DFT results

When the (100) ThCr2Si2-type TbFe₂Ge₂ surface (d_slab = 5.9 Å) is calculated with DFT-PBEsol, the average nearest-neighbor distance is 2.405 Å, the distance between the top and bottom atomic planes of the slab is 4.401 Å and the shortest interatomic contact is 2.220 Å.

When the (100) surface of Mn2Zn5 (space group C2/c) (11.7 Å film) is calculated with HISS (remark: not the ground state), the magnetic moment per atom is 1.17 Bohr magnetons per atom.

When Se_P (site 3 of 10) in BaSi₇P₁₀ (space group P1) (substitution level 1/20) is calculated with DFT-r2SCAN, the a-axis lattice constant is 6.211 Å, the lattice constant b is 8.109 Å, the lattice parameter c is 8.228 Å, the mean dopant-site bond length (CN = 3) is 2.432 Å and the relative change in volume per atom is 0.178 %.

We ran HISS on the (001) TiNi₄P₂ surface (space group P4₂/mnm) (d_slab = 5.3 Å) and found that its workfunction is 4.69 eV.

When Mo_Nb (site 3 of 3) in Ta₇Nb₅ (space group Cmmm) (substitution level 1/10) is calculated with DFT-r2SCAN, the substitutional energy is -0.27 eV.

We ran HISS on SrMg₂CrN₄ (space group Pmn2₁) (remark: doubtful) and found that its electron effective mass is 2.09 m_0.

We ran DFT-HSE06 on the (100) surface of Hf2TiNbN4 (space group I-4m2) (11.0 Å film) and found that its electronic DOS in a window of about ±0.2 eV centered on the Fermi energy is 0.321 states/eV per atom.

When Pt3B (space group P2221) is calculated with v2-sregTM, the electronic DOS in a window of about ±0.4 eV centered on the Fermi energy is 0.461 states/eV per atom.

When a sheet of Mg2SeI2 (space group R-3m) (2 layers) is calculated with r2SCAN+D3(BJ), the calculated minimum vertical band gap is 3.720 eV.

When the (100) PdGeBi surface (space group C2/m) (d_slab = 17.5 Å) is calculated with DFT-PBEsol, the electronic DOS in a window of about ±0.2 eV centered on the Fermi energy is 0.408 states/eV per atom.

When Re_Ge in beta-Ge₃N₄ (substitution level 1/18) is calculated with DFT-HSE06, the calculated largest gap near E_F is 1.545 eV, the calculated ε(lowest unoccupied) − ε(highest occupied) is 1.457 eV and the cell spin magnetic moment is 1 Bohr magnetons.

We ran rev-vdW-DF2 on the (110) TiNbWAl surface (space group P4mm) (d_slab = 9.2 Å) (remark: doubtful: it includes the strain energy of another functional's geometry) and found that its specific surface energy is 2.48 J m⁻².

We ran r2SCAN+SOC on the (001) NbW surface (space group P4/nmm) (d_slab = 12.9 Å) and found that its electronic DOS in a window of about ±0.2 eV centered on the Fermi energy is 1.050 states/eV per atom.

When the (001) La₂Au surface (space group Pnma) (d_slab = 14.1 Å) is calculated with r2SCAN+SOC (remark: doubtful: it includes the strain energy of another functional's geometry), the specific surface energy is 0.82 J m⁻².

When Au_Ir in Y₂IrNi₃ (space group R3̄m) (substitution level 1/4) is calculated with DFT-PBEsol, the substitutional energy is 0.21 eV.

When a sheet of Nb4GeSe8 (space group C2/m) (2 layers) is calculated with r2SCAN+SOC, the electronic DOS in a window of about ±0.2 eV centered on the Fermi energy is 0.507 states/eV per atom.

As measured, ZrN (Fm-3m) has a work function of 3.9 eV. When the (001) surface of rock-salt ZrN (space group Fm-3m) (15.9 Å film) is calculated with DFT-r2SCAN, the workfunction is 2.12 eV.

We ran BEEF-vdW on MnCoCuNi (space group Pmmm) and found that its magnetic moment per atom is 1.41 Bohr magnetons per atom.

When the (100) PbZrO₃ surface (space group P2₁/c) (d_slab = 13.9 Å) is calculated with DFT-r2SCAN, the calculated minimum vertical band gap is 3.428 eV.

Measurements on YCo5 (P6/mmm) find a saturation moment per atom of 1.39 μB (CaCu5 type, 4.2 K). We ran DFT-PBEsol on CaCu5-type YCo₅ and found that its magnetic moment per atom is 1.14 Bohr magnetons per atom.

When the (100) In₄GaAsSb₄ surface (space group I4̄m2) (d_slab = 6.7 Å) is calculated with BEEF-vdW, the electron affinity is 4.56 eV.

We ran r2SCAN+SOC on Ge substituting for Pt in L12 TiPt3 (space group Pm-3m) (1 in 24) and found that its electronic DOS in a window of about ±0.4 eV centered on the Fermi energy is 0.860 states/eV per atom.

We ran DFT (LDA) on the (112̄0) NbPtGe surface (space group P6̄m2) (d_slab = 12.9 Å) (remark: doubtful: it includes the strain energy of another functional's geometry) and found that its specific surface energy is 1.88 J m⁻².

When O_Se (site 1 of 2) in Pb₇S₂Se₃Te₂ (space group P1̄) (substitution level 1/6) is calculated with DFT-r2SCAN, the calculated largest gap near E_F is 0.872 eV and the calculated ε(lowest unoccupied) − ε(highest occupied) is 0.872 eV.